Q: What does DFT-r2SCAN give for I bound to the N vacancy in TiN [Fm-3m, #225] (I coordinated by 6 Ti and 12 N)?
A: The vibrational energy ħω of I in the fixed host (lowest of three modes) is 30 meV, the vibrational energy ħω of I in the fixed host (middle of three modes) is 30 meV and the vibrational energy ħω of I in the fixed host (highest of three modes) is 30 meV.

Q: What does DFT-r2SCAN give for interstitial I in Rh [Fm-3m] (most stable site, I next to 6 Rh)?
A: The vibrational energy ħω of I in the fixed host (lowest of three modes) is 31 meV, the vibrational energy ħω of I in the fixed host (middle of three modes) is 31 meV and the vibrational energy ħω of I in the fixed host (highest of three modes) is 31 meV.